Computed values

Within MACE-MPA-0 (machine-learned potential), monoclinic RhNi$_{2}$Pt$_{2}$ (C2/m, #12) is found to have a formation energy of -0.04 eV/atom. monoclinic TaI$_{3}$Br (C2/m, #12) was studied in rVV10 (remark: without LO-TO splitting), where its highest zone-center phonon frequency equals 224 cm-1. monoclinic Mo$_{2}$ReSSe$_{5}$ (Cm, #8) (at 4 gigapascals) was studied in r²SCAN+D3(BJ), where its lattice constant a equals 5.581 Å, its lattice constant b equals 9.675 Å, its lattice constant c equals 6.444 Å, its density equals 8.016 g/cm³, its mean distance to the nearest neighbour equals 2.446 Å and its shortest distance from Se to its first shell of neighbours equals 2.498 Å. trigonal GeSi$_{2}$ (P-3m1, #164) (biaxial ε$_{∥}$ = +2.4%, (0001) plane) was studied in Tersoff (force field), where its volume equals 21.6 Å³/atom. Within LDA, BaMgF4 (Cmcm) (+2% uniaxial strain along [010]) (remark: doubtful) is found to have a hole mass (harmonic mean over directions) of 7.779 m_e. tetragonal MnNi$_{6}$Ga (P4/mmm, #123) (under uniaxial strain of -2.4% in the [001] direction, other dimensions fixed) was studied in WC, where its net magnetic moment equals 0.63 μB/atom. Within HSE06+D3(BJ), alpha-tetrathiafulvalene (C$_{6}$H$_{4}$S$_{4}$) (at 1.5 gigapascals) is found to have a calculated band gap of 1.98 eV. Within PBEsol+DMFT, Ba3Ta2CrO9 (P-3m1) (-1% uniaxial strain along [0001]) is found to have a calculated band gap of 0.00 eV. Within r2SCAN, tetragonal BaCaAg$_{2}$Te$_{2}$F$_{2}$ (P4mm, #99) is found to have a density of 6.190 g/cm³, a mean distance to the nearest neighbour of 2.693 Å, a lattice constant a of 4.339 Å, a lattice constant c of 9.778 Å and a mean distance from the Ca site to its 4 nearest neighbours of 2.442 Å. Within r2SCAN, Na2ScTiO4 (P2/m) is found to have a formation energy of -2.93 eV/atom. monoclinic CdHgS$_{2}$ (Cm, #8) was studied in B3LYP, where its calculated band gap equals 1.41 eV. Within r2SCAN, MoCrIr6 (P4/mmm) (-4.5% uniaxial strain along [100]) is found to have a net magnetic moment of 0.27 μB/atom.